F-43m GaAs containing 6.9×10²⁰ cm⁻³ of Sn_Ga defects (3.12% of Ga sites) (periodic charge-neutral doping, pristine r2SCAN lattice constants, SOC not included) was studied in HSE06 on r²SCAN geometries (remark: not checked against measurements), where its free-electron count per dopant equals 1 and its calculated E_g (undoped host) equals 1.304 eV.

Within r2SCAN, Sn-substituted R3m InGaZnO4 (In-site fraction 6.25%, dopant density 7.7×10²⁰ cm⁻³) (crystalline, Ga and Zn in distinct layers, ordered neutral dopants, lattice constants fixed at pristine r2SCAN values, SOC neglected) (remark: not checked against measurements) is found to have a free-electron count per dopant of 1.

Within TASK on r²SCAN geometries, Ia-3 In2O3 containing 1.9×10²¹ Nb atoms/cm³ in place of 6.25% of the In atoms (neutral dopants periodically arranged on sites of symmetry 2 with 6-fold oxygen coordination, undoped lattice constants from r2SCAN, SOC omitted) (remark: not checked against measurements; another form is close in energy, and other methods may prefer it; one dopant per cell can't show mixed charge states) is found to have a free-electron count per dopant of 1.

Within LAK on r²SCAN geometries, Sn-substituted R3m InGaZnO4 (Ga-site fraction 4%, dopant density 4.9×10²⁰ cm⁻³) (crystalline, Ga and Zn in distinct layers, ordered neutral dopants, lattice constants fixed at pristine r2SCAN values, SOC neglected) (remark: not checked against measurements) is found to have a free-electron count per dopant of 1.

Within LAK on r²SCAN geometries, 3C-SiC (F-43m) with Bi on 1.56% of the C sites (7.6×10²⁰ cm⁻³) (periodic array of neutral dopants, at the undoped r2SCAN lattice, no spin-orbit coupling) (remark: not checked against measurements) is found to have a free-electron count per dopant of 1.

Within TASK on r²SCAN geometries, hexagonal ZnO (P63mc) with Zr substituting for 2.78% of the Zn atoms (1.2×10²¹ cm⁻³) (periodic charge-neutral doping, pristine r2SCAN lattice constants, SOC not included) (remark: not checked against measurements) is found to have a free-electron count per dopant of 2.

Hf-substituted InGaZnO4 (R3m, 11.1% of the In sublattice, 1.4×10²¹ cm⁻³) (crystal with separate Ga and Zn layers, neutral dopants in a periodic supercell, undoped r2SCAN lattice parameters, C_s site symmetry, without SOC) was studied in TASK on r²SCAN geometries (remark: not checked against measurements; another form is close in energy, and other methods may prefer it), where its free-electron count per dopant equals 1.

Si3Ge (P-4m2) doped with bismuth to 7.5×10²⁰ cm⁻³ (6.25% of the germanium sites) (long-range-ordered alloy, regularly spaced neutral dopants, constrained to the pristine r2SCAN cell, no SO coupling) was studied in HSE06 on r²SCAN geometries (remark: not checked against measurements), where its free-electron count per dopant equals 1 and its calculated E_g (undoped host) equals 0.908 eV.

Within r2SCAN, F-43m SiGe containing 3.7×10²⁰ cm⁻³ of Sb_Si defects (1.56% of Si sites) (long-range-ordered alloy, regularly spaced neutral dopants, constrained to the pristine r2SCAN cell, no SO coupling) (remark: not checked against measurements) is found to have a free-electron count per dopant of 1.

Within HSE06 on r²SCAN geometries, P63mc 4H-SiC with 2.78% P occupancy of the Si sublattice (1.3×10²¹ cm⁻³) (ordered array of neutral impurities on quasi-cubic (k) sites, 4 nearest-neighbor C, pure host's r2SCAN lattice, local symmetry 3m, spin-orbit coupling neglected) (remark: not checked against measurements; another form is close in energy, and other methods may prefer it) is found to have a free-electron count per dopant of 1.

Within HSE06 on r²SCAN geometries, SiC (polytype 3C, space group F-43m, dopant P, Si-site dopant occupancy 6.25%, concentration 3.0×10²¹ cm⁻³) (periodic charge-neutral doping, pristine r2SCAN lattice constants, SOC not included) (remark: not checked against measurements) is found to have a free-electron count per dopant of 1 and a calculated E_g (undoped host) of 2.223 eV.

F-43m SiGe containing 3.7×10²⁰ cm⁻³ of P_Ge defects (1.56% of Ge sites) (long-range-ordered alloy, regularly spaced neutral dopants, constrained to the pristine r2SCAN cell, no SO coupling) was studied in r2SCAN (remark: not checked against measurements), where its free-electron count per dopant equals 1.